At the HSE06 level, CuAuPtSc (Pmmm) shows a D(E) averaged from about 0.2 eV below to about 0.2 eV above E$_{F}$ of 0.377 states/eV per atom and an average v$_{F}$ of 6.434 10⁵ m/s.
According to HSE06, Ta$_{2}$BaS$_{6}$ (C2/m) ((100) in-plane biaxial strain of +1%) has a calculated direct band gap of 2.161 eV, a harmonic average of the effective mass of holes over crystal directions of 0.606 m_0, an E$_{strain}$ of 1.212 meV per atom and a ⟨σ$_{∥}$⟩ (tension positive) of 0.777 GPa.
At the MACE-MPA-0 (machine-learned potential) level, Al$_{3}$InAsSb$_{3}$ (Pmm2) (lattice fixed to that of InAl$_{3}$PSb$_{3}$) shows an incompressibility of 62 GPa.
At the HSE06+D3 level, C4H7N3Se2 (P21/c) (remark: doubtful: the cells may differ in a second way, such as a distortion that only some of them made, so their differences needn't come from the stated change) shows a calculated direct band gap of 1.899 eV and a harmonic average of the effective mass of holes over crystal directions of 1.204 m_0.
At the PBEsol level, RhTa$_{4}$Si (I422) (remark: without LO-TO splitting) shows an ω$_{max}$(Γ) of 403 cm⁻¹.
According to PBEsol, NbZnLaSrO$_{6}$ (P1) (lattice fixed to that of BaLaZnNbO$_{6}$) has a mean nearest-neighbour distance of 2.086 Å and a mean distance between the strontium site and the 12 closest atoms of 2.869 Å.
At the PET-OMat-S (machine-learned potential) level, In$_{3}$Fe$_{2}$ (P$\bar{3}$m1) ((0001) in-plane biaxial strain of +2%) shows an E$_{strain}$ of 7.443 meV per atom and a ⟨σ$_{∥}$⟩ (tension positive) of 2.975 GPa.
At the PBEsol level, Pt$_{6}$Ba$_{2}$Si (C2/m) shows a D(E) averaged from about 0.2 eV below to about 0.2 eV above E$_{F}$ of 0.319 states/eV per atom, an arithmetic mean of the Voigt and Reuss shear moduli of 44.89 GPa, an E$_{Hill}$ of 121.3 GPa, a ν$_{H}$ of 0.351, a longitudinal sound speed in the polycrystalline material of 3.711 km s⁻¹ and a shear sound speed (polycrystalline) of 1.779 km s⁻¹.
At the PBEsol level, Li$_{2}$ZnSiTe$_{4}$ (I$\bar{4}$2m) shows an arithmetic mean of the Voigt and Reuss shear moduli of 11.25 GPa, an E$_{Hill}$ of 30.22 GPa, a C$_{11}$ of 46.07 GPa, a C$_{12}$ of 32.60 GPa and a C$_{13}$ of 22.99 GPa.
At the BEEF-vdW level, Hf$_{2}$S$_{2}$SeTe (P2$_{1}$/m) (lattice fixed to that of Pt$_{2}$S$_{2}$SeTe) shows a D(E) averaged from about 0.4 eV below to about 0.4 eV above E$_{F}$ of 0.383 states/eV per atom.
According to HSE06, Mn$_{3}$CdSe$_{2}$Te$_{2}$ (R3m) (P = 1 GPa) (remark: not the ground state) has a largest atomic spin magnetic moment of 4.657 Bohr magnetons.
At the LDA+SOC level, Zr3TiSb4 (P3m1) (remark: doubtful: it includes the strain energy of another functional's geometry) shows a heat of formation of -0.65 eV/atom.